Calculated properties

At the HSE06 (relaxed in HSE06) level, F occupying the oxygen site in a-InGaZnO4 cooled from the melt at 3 K/ps (at an O site originally bonded to Ga at 1.82 Å, Zn at 1.91 Å, In at 2.07 Å) (remark: a learned potential made the glass; not checked against measurements; one site in one model; the ion has left its site, so it's more like an interstitial near a neutral vacancy; includes a lasting rearrangement of the glass) shows a (+/-) defect level below the bottom of the conduction band of -0.42 eV.